[PET-OMat-S (machine-learned potential)] Ba2Ga4Te5Se3 in No. 6: G_Hill = 11.74 GPa, E_Hill = 29.56 GPa, largest normal-mode wavenumber at the simulation cell's Brillouin-zone center = 247.7 cm⁻¹, alloy formation enthalpy from the Cccm parent compounds BaGa2Te4 and BaGa2Se4 = 9.288 meV atom⁻¹, Poisson's ratio (Voigt–Reuss–Hill average) = 0.259, longitudinal wave speed c_L in a polycrystal = 2.709 km s⁻¹
[rVV10] ZnSbS3 in No. 12: G_Hill = 12.41 GPa, E_Hill = 32.42 GPa, Poisson's ratio (Voigt–Reuss–Hill average) = 0.306
[r2SCAN] InGaNAs in R3m, -3% biaxial strain in the (0001) plane, other dimensions held: strain energy E_s = 23.31 meV atom⁻¹, mean in-plane normal stress in the tension-positive convention = -6.995 GPa
[HISS] τ-MnAl in P4/mmm, -0.5% uniaxial strain along [100]: magnetic moment = 2.04 Bohr magnetons per atom
[PET-OMat-S (machine-learned potential)] Nb4Co in I4/m: bulk modulus = 180 GPa
[WC] TaRhAgCu in No. 216: V/N = 15.0 A^3/atom
[AM05] VCoGe in No. 194, -1.6% biaxial strain in the (0001) plane: strain energy E_s = 9.122 meV atom⁻¹, mean in-plane normal stress in the tension-positive convention = -7.445 GPa
[r2SCAN] La2N in No. 164: near-Fermi-level density of states (DOS, window half-width ≈ 0.2 eV) = 0.808 states/eV per atom, average band velocity magnitude at E_F = 3.569 10⁵ m/s, Drude plasma energy ħω_p averaged over directions = 3.559 eV, ab-plane unscreened plasma frequency = 3.909 eV, Drude plasma frequency for light polarized along c = 2.727 eV, ⟨ρλ⟩ (orientational average) = 16.80 10⁻¹⁶ Ω m²
[BEEF-vdW] Co3NiCu8 in P-3m1: magnetic moment = 0.42 Bohr magnetons per atom
[MS-B86bl] La2YTl3Se6 in No. 12 (remark: doubtful: it includes the strain energy of another functional's geometry): alloy formation enthalpy from the R-3m parent compounds LaTlSe2 and YTlSe2 = 3.848 meV atom⁻¹
[mBJ] KCuF2 in I-42d: m_e* = 0.69 m0
[LDA] hafnium(IV) nitride in No. 12, -1.5% biaxial strain in the (001) plane: strain energy E_s = 7.937 meV atom⁻¹, mean in-plane normal stress in the tension-positive convention = -6.862 GPa
[LDA] Ti2PtAuIn2 in No. 187: V/N = 17.1 A^3/atom
[vdW-DF3-opt1] Cu2ZnPbSe4 in No. 121 (remark: doubtful: it includes the strain energy of another functional's geometry): enthalpy of formation = -0.28 eV atom⁻¹
[HSE06] Cd2Hg4Te3SSe2 in P1: calculated E_g = 0.43 eV
[PET-MAD-S 1.6 (machine-learned potential)] AgZn2Ga in No. 160: enthalpy of formation = 0.02 eV atom⁻¹
[HISS] In7P3As4 in No. 160: calculated E_g = 0.97 eV
[PBEsol] GaAl2P3 in No. 119, -1% biaxial strain in the (001) plane: V/N = 20.1 A^3/atom
[r2SCAN] ScAlN2 in P3m1, -2.4% biaxial strain in the (0001) plane (remark: without LO-TO splitting): maximum zone-center phonon frequency (no LO-TO splitting) = 796 cm⁻¹
[WC] LuCuOS in No. 67: orientationally averaged effective hole mass (harmonic average) = 0.430 m0
[r2SCAN] BaHBrCl in No. 6: nearest-neighbor distance averaged over Br atoms = 3.047 Å, nearest-neighbor distance averaged over Cl atoms = 3.006 Å
[HSE06] RuSbAs in Pmn21, on the lattice of NiSbAs: calculated E_g = 0.00 eV
[HSE06] Rb2NaIrF6 in No. 225: calculated lowest direct bandgap = 4.512 eV
[r²SCAN+D3(BJ)] BeGaAlSe4 in No. 82: enthalpy of formation = -0.88 eV atom⁻¹